Simulation summary

Li on Zn's site next to interstitial Li in wurtzite ZnO in P63mc (charge 0, Cs symmetry, local vibrational mode: the 6th highest of 8, in a phonon gap) was studied in r²SCAN (remark: the structure may be metastable in r2SCAN), where its fraction of the mode's kinetic energy on one O atom 1.82 Å from the defect Li atom equals 0.30, its kinetic energy fraction of the mode localized on a Zn neighbor at 2.48 Å from the defect Li equals 0.09, its E_kin(atom)/E_kin(mode) for the defect Li farther from its nearest O equals 0.08, its kinetic energy distribution (KED) fraction for the more strongly contributing of 2 O atoms located 1.95 Å from the defect Li equals 0.08, its mode kinetic energy fraction on the defect Li with the shorter nearest-neighbor Li–O distance equals 0.06 and its fraction of the mode's kinetic energy on one O atom 1.81 Å from the defect Li atom equals 0.06.
Within r²SCAN, an O atom (bonded to 3 In and 1 Ga; 2.83 Å from the defect) at two interstitial H from a split H2 (charge 0; as one H on metal and a hydroxyl; the metals nearest to either H are In at 1.7 Å, Ga at 2.5 Å, In at 2.7 Å, In at 2.8 Å and In at 3.0 Å) in amorphous In-Ga-O with In:Ga = 2:1 (remark: not checked against measurements; a learned potential made the glass; with the core hole its sign may differ) is found to have an O 1s BE shift (initial state only) vs. mean O BE of the defect-free film of 0.27 eV and an initial-state contribution to the O 1s binding energy shift, referenced to the same atom with no defect present of -0.22 eV.
an extra Nb atom in amorphous Ti35Al15N50 (relaxed from the largest voids, mean over sites) was studied in r²SCAN (remark: a learned potential made the glass), where its net Bader charge on Nb in the relaxed resting position equals 1.61 e, its Nb Bader volume at the local minimum equals 13.3 Å³, its μ(Nb) at the equilibrium site equals 0 Bohr magnetons and its nearest-neighbor distance of Nb in the relaxed structure equals 2.08 Å.
Within DD-r2SCAN, a magnesium dopant on a hafnium site in polar orthorhombic hafnium oxide in Pca21 (net spin 1 μB at charge -1 and 0 μB at charge -2) (remark: one charge is never the lowest (negative U)) is found to have a (1-/2-) defect level above the top of the valence band of 1.60 eV and a (1-/2-) defect level below the bottom of the conduction band of 5.28 eV.
Within HSE06, nitrogen on the boron site in c-boron nitride (net spin 0 μB at charge 0 and 1 μB at charge -1) is found to have a mass-weighted lattice relaxation ΔQ between the 0 and -1 charge states of 1.88 amu^½ Å and a max. atomic displacement, 0/-1 of 0.32 Å.
the reaction CH3OH* → CH3* + OH* on Mo(110) precovered with 8.9 Cl per nm² (1.12 nm² cell) was studied in optB88-vdW//rev-vdW-DF2 (remark: not checked against measurements; the layer rearranges into a higher form than its reference, and a lower one may exist), where its reaction energy for separately adsorbed reactants and products equals -0.25 eV.
Within ωB97M-V//ωB97X-D3(BJ), the post-reaction complex for the gas-phase ligand metathesis WBr5 + SiH(CH3)3 → WHBr4 + SiBr(CH3)3 (doublet) (remark: not checked against measurements; strong spin-orbit coupling is left out) is found to have a 298 K enthalpy referenced to the isolated reactants of -75.1 kJ mol⁻¹.
A C atom (bonded to 3 H and N; one of 6 alike) of intact adsorbed HfCp(NMe2)3 on adsorbate-free Pd (111) facet (coverage 0.95 per nm²) was studied in PBEsol ΔSCF on r2SCAN+rVV10 geometries (remark: its lab check passed, but had no case like this), where its C 1s core-level binding energy (CLBE, Fermi-level reference, aligned to one measured peak) equals 285.23 eV.
Within LAK with a full core hole on r2SCAN geometries, an O atom (neighbours Ga at 1.86 Å (which has 4 O), Ga at 1.88 Å (4 O), Ga at 1.99 Å (5 O)) in amorphous Ga-Zn oxide (Ga:Zn = 1:1) (defect-free, quenched sample 6, 1 eV broadening, energy scale calibrated to ZnO's measured peak) (remark: such values missed their lab check; a learned potential made the glass) is found to have a X-ray absorption onset E_onset at the O K edge (0.25 Mb criterion) of 532.93 eV, a centroid energy of the O K-edge absorption spectrum between 528 and 548 eV of 538.60 eV and a X-ray energy at which the O K-edge absorption has its only peak of 535.3 eV.
Within LAK on r2SCAN geometries, BAs (F-43m) at 6.25% Ge occupancy of the B site (2.3×10²¹ Ge atoms per cm³) (periodic array of neutral dopants, at the undoped r2SCAN lattice, no spin-orbit coupling) (remark: not checked against measurements) is found to have a number of free electrons donated by each dopant atom of 1.
the loss of one I atom from adsorbed CH3CH2I to the Rh(111) surface, leaving C2H5* and I*, at a chlorine precoverage of 6.0 atoms per nm² (1.01 nm² cell) was studied in optB88-vdW//rev-vdW-DF2 (remark: not checked against measurements), where its reaction energy for separately adsorbed reactants and products equals -0.74 eV.
Within r2SCAN+rVV10, a single Al adatom at an A step (with a square microfacet), with In in every second site of its edge, of Al(111) (remark: the adatom is metastable, as it's lower once it enters or rearranges the surface; the added element's arrangement is assumed) is found to have a nearest-neighbor Al distance at the step foot of 2.69 Å and a Hirshfeld spin moment, absolute value, at the step's foot of 0.00 Bohr magnetons.
Within HISS, an O vacancy with added F near the interface of amorphous HfO2 on amorphous SiO2 (model 2) (0.3 Å into the amorphous HfO2 from interface 1) (remark: one site in one model; not checked against measurements) is found to have an energy released on binding a free F atom, with the defect in charge state +1 both before and after of 6.97 eV and an energy required to remove the F atom to a free atom, with the Fermi level at the CBM of amorphous HfO2 of 3.88 eV.
An ordered monolayer of the carboxylic acid C13H10O2 (R-COOH → RCOO* + ½ H2, R = biphenyl-4-yl) on bare Ag(111) (4.63 molecules per nm², 2 per cell) was studied in optB88-vdW on rev-vdW-DF2 geometries (remark: this kind of calculation missed its lab check; such changes were mostly too negative; noisy by about 0.05 eV), where its ΔWF upon coating equals -0.81 eV.
the aqueous cleavage of the Si-O bond of SiH(CH3)2-OSiH3 (a cluster model of a silylated oxide or low-k film) by water (helped by H3PO4) (3 further explicit waters, etchant at 1 mol/L, associative path) was studied in ωB97M-V/C-PCM//B3LYP-D4 (remark: this method missed its lab check; in ωB97M-V/SMD it lies below a neighboring minimum, so is no barrier from that side), where its ΔG(separated reactants → TS2) for Si–O bond cleavage with transfer of hydrogen at 25 °C equals 103.0 kJ mol⁻¹.
An O vacancy holding one H (charge 0; as H on metal; the missing O was bonded to 1 In, 1 Ga and 1 Zn; nearest metals Ga at 1.7 Å, Zn at 2.2 Å, In at 2.6 Å, Zn at 3.1 Å and Zn at 3.5 Å) in underdense amorphous InGaZnO4 of density 5.53 g/cm³ was studied in r²SCAN (remark: not checked against measurements; a learned potential made the glass; this form is never the stable one in HSE06), where its square root of the second central moment of the full EPR spectrum due to In, Ga and H hyperfine interactions equals 650.9 mT, its second-moment width √M2 of the full In, Ga and H ESR hyperfine envelope omitting the nucleus with the largest share of M2 equals 22.6 mT and its effective fraction of the ~170-atom cell over which the spin is delocalised (participation ratio) equals 0.027.
Within HISS, the oxygen self-interstitial in HZO in Pc (net spin 0 μB at charge 0 and 1 μB at charge -1) (remark: one charge is never the lowest (negative U); this method missed its lab check) is found to have a (0/1-) defect level above the top of the valence band of 3.56 eV and a (0/1-) defect level below the bottom of the conduction band of 2.93 eV.
An added Zr atom in ZrAl in Cmcm (having taken the site of one Al, which it pushed off) was studied in r2SCAN + dilute-defect thermodynamics (remark: not checked against measurements; may depend on the cell's size), where its effective defect formation energy in the stoichiometric compound at low temperature equals 3.65 eV.
An O atom (neighbours Ga at 1.85 Å (which has 4 O), Zn at 1.93 Å (5 O), Zn at 1.93 Å (4 O)) in amorphous In-Ga-Zn oxide (In:Ga:Zn = 1:1:4) (defect-free, quenched sample 5) was studied in r²SCAN (remark: not checked against measurements; a learned potential made the glass), where its O 1s BE shift (initial state only) vs. mean O BE of the defect-free film equals 0.08 eV.
Within rev-vdW-DF2, Hf(CpH)Cl2 adsorbed on Hf/N-terminated HfN(100) is found to have a net charge of the adsorbed species by Bader analysis of -0.79 e, a change in work function due to adsorption of one adsorbate per 1.03 nm² of 0.44 eV and a largest harmonic frequency of the adsorbed species of 3108 cm-1.
Within RPBE//r2SCAN+rVV10, the etch step ClF3(g) → ClF (near the surface, with no covalent bond to it) + 2 F (each on 2 Zr), with the surface's O-Zr and O-O formed (ClF3 breaking its Cl-F bond) on bare monoclinic ZrO2(001) (1.07 nm² cell) (remark: not checked against measurements; other bonds change too; the surface is metastable, as it has a lower form) is found to have a reaction energy ΔEr from the isolated reactants to the product of -2.81 eV.
An F atom (bonded to 3 Ta of the surface; one of 3 alike) of reacted ClF3 (split into Cl (on Ta) and 3 × F (on Ta)) on adsorbate-free Ta (110) facet (coverage 0.81 per nm²) was studied in RPBE ΔSCF on r2SCAN+rVV10 geometries (remark: its lab check passed, but had no case like this; other products may be lower), where its F 1s core-level binding energy (CLBE, Fermi-level reference, aligned to one measured peak) equals 685.40 eV.
An O atom (neighbours Ga at 1.82 Å (which has 4 O), Ga at 1.91 Å (4 O), Ga at 2.06 Å (6 O); 2.67 Å from the defect) at an O vacancy (charge 0; the missing O was bonded to 3 Ga; nearest metals Ga at 1.6 Å, Ga at 1.6 Å, Ga at 2.3 Å, Ga at 3.3 Å and Ga at 3.7 Å) in amorphous Ga-Zn-O with Ga:Zn = 5:1 (1 eV broadening, energy scale calibrated to ZnO's measured peak) was studied in r2SCAN with half a core hole (remark: such values missed their lab check; a learned potential made the glass), where its X-ray absorption onset E_onset at the O K edge (0.25 Mb criterion) equals 532.54 eV, its centroid energy of the O K-edge absorption spectrum between 528 and 548 eV equals 539.01 eV, its oxygen K-edge absorption peak energy (1st of 3 peaks) equals 534.1 eV, its O K-edge XAS peak position (peak 2 of 3) equals 536.7 eV and its energy of the 3rd of 3 peaks in the O K-edge XAS spectrum equals 541.3 eV.
CCHCHCO adsorbed on the Pt(111) surface was studied in rev-vdW-DF2, where its d(C_ads–Pt_surf), shortest equals 2.00 Å, its longest C–C bond in the adsorbed species equals 1.48 Å, its longest C–H bond in the adsorbed species equals 1.10 Å and its length of the C–O bond in the adsorbed state equals 1.21 Å.
A gain peak (mostly the C-H stretch of CH3 bonded to N; the 3rd highest in wavenumber of 3 such) in the infrared difference spectrum (after less before, reacting groups only, field normal to the surface, 20 cm-1 line width) of the step Hf(NMe2)4 → Hf(NMe2)3* + NMe2* on p(2×2)-O on Ru(0001) at a quarter monolayer in hcp hollows (1.0 nm² cell) was studied in r2SCAN+rVV10 (remark: such values missed their lab check in r2SCAN+rVV10; the product may have lower forms), where its harmonic normal-mode frequency equals 2715 cm-1.
Within r2SCAN+rVV10//rev-vdW-DF2, the reaction Mo(N(CH3)2)2* → Mo(CH3NCH2)(N(CH3)2)* + H* on Mo/Si-terminated tetragonal MoSi2(110) (remark: the same calculation in rev-vdW-DF2 missed its lab check; the barrier may be too low, as DFT didn't follow the whole path) is found to have a reaction barrier measured from the adsorbed reactant of 0.65 eV.
K on Al's site in TiAl3 in I4/mmm (the lowest of the inequivalent sites, rich limits set by the pure elements or spontaneous vacancies, ignoring other compounds) was studied in optB86b-vdW on r2SCAN geometries (remark: not checked against measurements), where its solution energy of K under Ti-rich conditions, relative to bulk K equals 3.95 eV and its solution energy of K under Al-rich conditions, relative to bulk K equals 4.49 eV.
Within RPBE//rev-vdW-DF2, the surface step TiO(CH3CH(CH3)O)2* → TiO(CH3CH(CH3)O)* + CH3CH(CH3)O* on the N/Ti-terminated TiN(100) surface is found to have a reaction barrier measured from the adsorbed reactant of 2.05 eV.
An O atom (bonded to 2 Si at 1.62 to 1.68 Å with an angle of 161°; 3.4 Å from the defect's centre; 1.8 Å into the amorphous SiO2 from the interface) at a Ge dangling bond (backed by two Ge and one Si) (charge -1; 0.1 Å into the Si0.25Ge0.75 from the interface) in a stack of SiO2 on relaxed Si0.25Ge0.75(001) was studied in HSE06 (remark: one small model of the interface; the alloy is an ordered stand-in), where its ground-state O partial charge from intrinsic atomic orbitals equals -0.91 e.
An iodine interstitial in Al3Ni2 in P-3m1 (another low site, I takes a site of Al and pushes that atom out, I next to 5 Ni and 6 Al, host Al displaced off the lattice sites, 0.28 Å from the nearest ideal Al site) was studied in PBEsol on rescaled r2SCAN geometries (remark: not checked against measurements; the lowest interstitial has a host atom off its site, which may take a high barrier to reach), where its energy above the r2SCAN ground-state configuration (I coordinated by 6 Ni and 6 Al, host Al displaced from its lattice position, ZPE not included) equals 0.11 eV.
Within r2SCAN+rVV10 on rev-vdW-DF2 geometries, an ordered monolayer of the aminosilane C10H12F5NSi (O-H* + R-SiMe2(NMe2) → O-SiMe2R* + HNMe2, R = pentafluorophenyl) on α-SiO2(0001) (quartz) bearing 9.7 geminal Si-OH groups per nm² (2.44 molecules per nm², 2 per cell) (remark: not checked against measurements) is found to have an average reaction energy per adsorbate (uncoated surface and gas as reference, negative = favourable) of -0.74 eV.
Zr on La's site next to a vacancy of O in hexagonal La2O3 in P-3m1 (charge +2, spin 1/2, on the O site with 4 La at a mean 2.39 Å, about C3v symmetry, nucleus: Zr with 6 O at 2.14 to 2.18 Å, part of the defect, 4.04 Å from the atom with the most spin) was studied in r2SCAN on HSE06 geometries (remark: hardly checked against measurements for such a metal; the isotropic part lacks core polarization; in a test radical the isotropic part was over 25% off the all-electron value), where its anisotropic component (A∥ − A_iso)/2 of the ⁹¹Zr hyperfine tensor equals -1.41 MHz.